DFT results

BiTeO4 [Cc] by r2SCAN → density 7.92 g/cc, energy above the lowest-energy combination of other phases -19 meV atom⁻¹, E_coh per atom 3.87 eV atom⁻¹
Y2IrTe [R-3m] by r²SCAN+rVV10 → density 7.89 g/cc, energy above the lowest-energy combination of other phases 102 meV atom⁻¹, E_coh per atom 5.85 eV atom⁻¹, DOS at the Fermi level 0.62 per eV per atom